With r²SCAN on HSE06 geometries, we obtain for Ga on Al's site next to Zr on Al's site in wurtzite AlN [P63mc] (charge 0, spin 1/2, about Cs symmetry, nucleus: Al with 4 N at 1.87 to 1.93 Å, 2.93 Å from the atom with the most spin, mean of 2 alike) (remark: the isotropic part lacks core polarization) an isotropic hyperfine parameter a for ²⁷Al of 4.69 MHz and a b(²⁷Al) = (A∥ − A_iso)/2 of -0.61 MHz.